DFT results

Mo(110), with half a layer of O in threefold hollows (2×1), Cl atom (in BCl2; bonded to B) of reacted BCl3 (split into BCl2 (on Mo and O) and Cl (on Mo)), coverage 0.89 per nm²
functional: r2SCAN ΔSCF on r2SCAN+rVV10 geometries
remark: its lab check passed, but had no case like this; other products may be lower
core-level Cl 2p3/2 binding energy (from the Fermi level, calibrated to one measured line): 200.35 eV

Pca2₁ ZrO<sub>2</sub> with 6.25% La on cation sites, compensated by vacancies on 1.56% of O sites, (111) film, in-plane biaxial strain -1%, a single quasi-random Zr<sub>30</sub>La<sub>2</sub>O<sub>63</sub> configuration
functional: r²SCAN
remark: not checked against measurements
mean static permittivity (at fixed strain): 26.5
static permittivity normal to the film (at fixed strain): 27.8
mean optical permittivity: 4.99
static permittivity along the long axis a (at fixed strain): 23.1
static permittivity along b (at fixed strain): 27.4
static permittivity along the polar axis c (at fixed strain): 29.0

Pca2₁ ZrO<sub>2</sub> with 3.12% Mg on cation sites, compensated by vacancies on 1.56% of O sites, (001) film, +1% biaxial strain, Zr<sub>31</sub>MgO<sub>63</sub> SQS cell, homogeneous polarization switching with polar and spacer layers interchanged
functional: r²SCAN
remark: not checked against measurements; probably an upper bound; the band's highest image may be no saddle
switching barrier: 31.0 meV per formula unit

fluorinated rutile SnO2(110), with 9.3 F per nm², reaction Sn(hfac)2* + 2 F* → Sn vacancy + SnF2(hfac)2(g) at a top Sn atom (originally bonded to 5 O and 1 F), 1.29 nm² cell
functional: RPBE//r2SCAN+rVV10
remark: not checked against measurements; a state may be metastable; crowded by its periodic images; sensitive to the slab's thickness
desorption energy of the etch product: -0.15 eV

SiOCH, modeled as methylated amorphous SiO<sub>2</sub> with 2.8 Si-CH<sub>3</sub> and 1.4 OH per nm², reaction O-H* + Hf(NMe2)4 → O-Hf(NMe2)3* + HNMe2 (Hf(NMe2)4 = tetrakis(dimethylamido)hafnium), at a gas pressure of 10 Pa, in a 1.45 nm² simulation cell
functional: transition-state theory on HSE06-D3(BJ)//r2SCAN+rVV10
remark: not checked against measurements; an upper limit; one patch of a glass that a learned potential made; the slab may have a lower form
Arrhenius activation energy of desorption of the gaseous product (250 °C): 0.62 eV
log10 of the rate constant of desorption of the gaseous product in s⁻¹ (250 °C): 11.7

the reaction SiCl2CH3* → SiClCH3* + Cl* on Ru/Si-terminated CsCl-type RuSi(110)
functional: rev-vdW-DF2
remark: this method missed its lab check
activation barrier from the adsorbed reactant: 0.69 eV

gas-phase dissociative ionization e⁻ + MeC≡CMe → CH3CC + CH3⁺ + 2 e⁻, parent molecule: 2-butyne
functional: B2GP-PLYP-D3(BJ)//ωB97X-D3(BJ)
remark: this method's mean absolute error is over its lab check's limit
thermochemical threshold energy at 0 K: 15.21 eV

InGaZnO<sub>4</sub> in the amorphous state, Zn atom (bonded to 4 O; 3.43 Å from the defect) at an O vacancy holding one H (charge +1; as H on metal; the missing O was bonded to 2 Ga and 1 Zn; nearest metals Zn at 2.2 Å, Ga at 2.2 Å, Ga at 2.4 Å, Zn at 2.8 Å and Ga at 3.2 Å)
functional: r²SCAN
remark: not checked against measurements; a learned potential made the glass; without the cell's charged background, about 0.2 eV higher per unit of positive charge; with the core hole its sign may differ
initial-state Zn 1s binding-energy shift (relative to its element's mean in the defect-free film): 0.21 eV
initial-state Zn 1s binding-energy shift (relative to the same atom without the defect): 0.20 eV

Σ51 (551)[1-10] symmetric tilt grain boundary in rock-salt MgO
functional: r²SCAN
remark: not checked against measurements; a lower structure may exist
grain boundary energy: 1.924 J/m²
excess volume per area: 0.32 Å

HfOF<sub>2</sub> (amorphous), reaction Hf(hfac)2* + F* + Hhfac(g) → Hf(hfac)3* + HF(g) at a top Hf atom (originally bonded to 6 F), surface area of 1.39 nm² per cell
functional: rev-vdW-DF2//r2SCAN+rVV10
remark: not checked against measurements; a state may be metastable; crowded by its periodic images; one site of one small amorphous model
reaction energy of the ligand's uptake: 0.54 eV

gallium nitride (GaN), Mg<sub>i</sub> diffusion, path: the lowest for long-range travel, charge +2
functional: GGA-PBEsol
remark: a rival form or path lies close; not checked against measurements
lowest principal value of the saddle's elastic dipole less the ground state's orientation average (positive if it expands the crystal): 1.2 eV
middle principal value of the saddle's elastic dipole less the ground state's orientation average (positive if it expands the crystal): 8.7 eV
highest principal value of the saddle's elastic dipole less the ground state's orientation average (positive if it expands the crystal): 8.7 eV

O-covered Ir(111) (0.25 ML, fcc sites, 2×2), N atom (bonded to 2 C and Ta; N-C 1.45 to 1.46 Å, N-Ta 2.04 Å; one of 2 alike) of intact adsorbed Ta(NMe2)5, areal coverage of 0.98 per square nanometer
functional: RPBE ΔSCF on r2SCAN+rVV10 geometries
remark: its lab check passed, but had no case like this; at best metastable, as a reacted form is lower; the hole is probably overscreened in this small cell
core-level N 1s binding energy (from the Fermi level, calibrated to one measured line): 397.75 eV